Calculated properties

| Crystal | System | Method | Remark | Solution energy (taking up monoclinic ZrO2 and giving off fluorite CeO2) [eV per Zr] |
|---|---|---|---|---|
| isolated slab of 6 cation layers cleaved from bulk Fm-3m fluorite CeO₂ parallel to (111) | 1×2 lateral cell (102 Å²), no adsorbates, 1 substitutional Zr at Ce sites, dopants in the film centre | one-shot HSE06 on r2SCAN+rVV10 orbitals and geometries | not checked against measurements | 0.657 |